Calculated properties

tetragonal ordered Hf0.5Zr0.5C (P4/mmm) by DFT (PBE) (remark: doubtful: it includes the strain energy of another functional's geometry) -> mixing enthalpy with respect to Fm-3m HfC and Fm-3m ZrC 2.624 meV atom⁻¹